Simulation summary

Task: estimate the r2SCAN+U result for La₂CuMnO₆ [C2/m].
Answer: electron density of states mass 2.2 m_e, effective density of conduction states at 300 K 8.4e+19 per cm³, distance to the next conduction band of its spin 1.31 eV, hole mass 0.98 m_e, hole density of states mass 2.0 m_e and effective density of valence states at 300 K 6.9e+19 per cm³